First-principles data

* Li2O (Fm-3m), no spin: r2SCAN theoretical density 2.06 g/cm3, cohesive energy (E_coh) 3.97 eV/atom; vs expt.: Li2O (Fm-3m): density = 2.013 g/cm³ (given as specific gravity), cohesive energy = 3.99 eV per atom (atomization enthalpy at 298 K, from measured heats, thermochemical cycle)
* UOI (P4/nmm): HSE06 computed Eg 2.09 eV
* Pb4Y3F17 (R-3, no. 148): r2SCAN+rVV10 formation energy from the elements -3.59 eV/atom
* La4N2Se3 (C2/m): PBE computed Eg 1.42 eV
* BaCuScSe3 (Cmcm, no. 63): HSEsol mean atomic volume 23.3 Å³/atom
* Cs2AgAuCl6 (I4/mmm, no. 139): PBE theoretical density 4.05 g/cm3, decomposition energy (negative if stable) -20 meV per atom, cohesive energy (E_coh) 2.70 eV/atom
* BaNiS2 (Cmcm, no. 63): HSE06 computed smallest valence-to-conduction band separation at the same k-point 1.61 eV
* InPaF6 (P42/m, no. 84): HSE06 computed smallest valence-to-conduction band separation at the same k-point 2.87 eV
* KSi2BO6 (R3, no. 146): r2SCAN computed Eg 5.32 eV
* Li2CuRe3O12 (I422, no. 97): r2SCAN mean atomic volume 35.0 Å³/atom
* CaAu4In2 (Fmmm, no. 69): r2SCAN formation energy from the elements -0.39 eV/atom
* TaGeAs (I4mm, no. 107): r2SCAN total magnetic moment per atom 0.00 Bohr magnetons per atom
* LuIrH6 (R-3m, no. 166): PBE mean atomic volume 8.3 Å³/atom
* LiMgPtSb (F-43m, no. 216): PBE mean atomic volume 17.9 Å³/atom
* Y3BO6 (yttrium oxyborate) (Cmc21, no. 36): PBE0 mean atomic volume 12.1 Å³/atom
* TlGdCu2F8 (I422): r2SCAN mean atomic volume 14.7 Å³/atom
* Cs2CuInCl6 (Imm2, no. 44): r2SCAN+rVV10 formation energy from the elements -1.72 eV/atom
* CaBeO2 (I-42d): DD-r2SCANH Eg^dir − Eg (DD-r2SCANH) 0.00 eV
* CoSiP (Pmn21, no. 31), non-spin-polarized: r2SCAN incompressibility 171 GPa
* SbAsO4 (P21/m): PBE total magnetic moment per atom 0.00 Bohr magnetons per atom
* LiVO2 (I41/a): HSE06 largest local moment 1.49 μB, saturation magnetic polarisation Js 0.00 T, energy by which FM order is favored over the best competing order -44 meV per magnetic atom
* Rb3VO4 (rubidium orthovanadate) (P21, no. 4): DD-r2SCANH with spin-orbit coupling computed Eg 7.72 eV
* Na2IrP (P4/nmm, no. 129): r2SCAN mean atomic volume 23.4 Å³/atom
* NSO3F3 (P1): r2SCAN+D3 mean atomic volume 13.1 Å³/atom
* Nb2Re2Fe3 (P6/mmm, no. 191): r2SCAN mean atomic volume 14.2 Å³/atom
* CsHg2I4Br (I222, no. 23), non-spin-polarized: r2SCAN mean atomic volume 61.4 Å³/atom
* CsRbO (Pmn21, no. 31): r2SCAN mean atomic volume 28.9 Å³/atom
* PbHfO3 (lead hafnium oxide) (R3c, no. 161), gap: HSE06, wavelength: 589, thickness: 500: an independent-particle absorption spectrum (r2SCAN, shifted to HSE06's gap) V-number 23.9
* LiMgMn2Ni4 (P4/mmm, no. 123): r2SCAN theoretical density 6.45 g/cm3, decomposition energy (negative if stable) 63 meV per atom, cohesive energy (E_coh) 3.69 eV/atom, Fermi-level density of states 0.27 per eV per atom
* Cd2P3Cl (C2/c, no. 15): r2SCANh total magnetic moment per atom 0.00 Bohr magnetons per atom
* Na2AgBr3 (P-3m1, no. 164): optB86b-vdW mean atomic volume 25.4 Å³/atom
* CdSbS2Cl (Pnma, no. 62): r2SCAN shear elastic modulus 18 GPa, E 46 GPa